A V$_{In}^{0}$ center (site 2 of 4) in Sn$_{2}$In$_{6}$Ag$_{3}$Au$_{5}$ (Pmm2) (supercell size: 32 atoms) was studied in r²SCAN, where its average outward breathing displacement of the defect's nearest neighbours equals -0.110 angstrom and its largest atomic shift in the host crystal equals 0.261 angstrom.
Within PBEsol, a neutral Fe-on-Ti antisite in TiFeCoSn (F-43m) (32-atom cell) is found to have an average outward breathing displacement of the defect's nearest neighbours of -0.011 angstrom and a largest atomic shift in the host crystal of 0.029 angstrom.
Within r²SCAN, a V$_{P}^{0}$ center in PdBaP (P$\bar{6}$m2) (supercell size: 24 atoms) is found to have an average outward breathing displacement of the defect's nearest neighbours of 0.316 angstrom and a largest atomic shift in the host crystal of 0.316 angstrom.
Within r²SCAN, a neutral Al vacancy in V2AlN (R-3m) (28-atom cell) is found to have an average outward breathing displacement of the defect's nearest neighbours of 0.007 angstrom and a largest atomic shift in the host crystal of 0.034 angstrom.
An In$_{Ga}^{0}$ center (site 2 of 2) in GaInScN$_{3}$ (C2) (supercell size: 36 atoms) was studied in r²SCAN, where its average outward breathing displacement of the defect's nearest neighbours equals 0.100 angstrom and its largest atomic shift in the host crystal equals 0.159 angstrom.
A Ti$_{Te}^{0}$ center in Pd$_{9}$TiTe$_{2}$ (P4/mmm) (supercell size: 24 atoms) was studied in r²SCAN, where its average outward breathing displacement of the defect's nearest neighbours equals -0.094 angstrom and its largest atomic shift in the host crystal equals 0.182 angstrom.
Within r²SCAN, a neutral Zn vacancy in Ta4Ir5Zn (P4/mmm) (40-atom cell) is found to have an average outward breathing displacement of the defect's nearest neighbours of -0.045 angstrom and a largest atomic shift in the host crystal of 0.174 angstrom.
A neutral Pt vacancy (site 1 of 4) in Ta2Pt9Ag (P4/mmm) (24-atom cell) was studied in r²SCAN, where its average outward breathing displacement of the defect's nearest neighbours equals -0.002 angstrom and its largest atomic shift in the host crystal equals 0.032 angstrom.